Simulation summary

When a Zn atom (bonded to 4 O; 3.49 Å from the defect) at an O vacancy holding two H (charge +2; as one H on metal and a hydroxyl; the missing O was bonded to 2 In, 1 Ga and 1 Zn; nearest metals Ga at 1.9 Å, In at 2.2 Å, In at 2.6 Å, Zn at 2.6 Å and Zn at 3.5 Å) in low-density a-InGaZnO4 (ρ = 4.75 g/cm³) is calculated with r²SCAN (remark: such values missed their lab check; a learned potential made the glass; the sign means little, as η is near 1), the quadrupole coupling C_Q of ⁶⁷Zn is -17.9 MHz and the field-gradient asymmetry η is 0.93.